DFT results

## alpha-manganese(II) sulfate, biaxially strained by -3.6% in the (001) plane, cell otherwise fixed
DFT (PBEsol) results
maximum site-projected spin moment: 4.077 Bohr magnetons
ΔE vs. the undeformed cell: 18.67 meV per atom
average in-plane normal stress (+ tensile, − compressive): -7.446 GPa
experiment: unstrained MnSO4 (orthorhombic, Cmcm): ordered moment 4.8 μB (for Mn, 4.2 K)

## VGaTi3Se8 (R3m)
HSE06 hybrid DFT results
maximum site-projected spin moment: 2.171 Bohr magnetons

## manganese dihydride (MnH2) (I4/mmm)
DFT-LDA results
remark: not the ground state
maximum site-projected spin moment: 2.419 Bohr magnetons

## Gd3CdO (R-3m), -3% strain along [0001], no Poisson relaxation
DFT (PBEsol) results
maximum site-projected spin moment: 6.932 Bohr magnetons
ΔE vs. the undeformed cell: 8.794 meV per atom
longitudinal stress in uniaxial tension (+) or compression (−): -4.488 GPa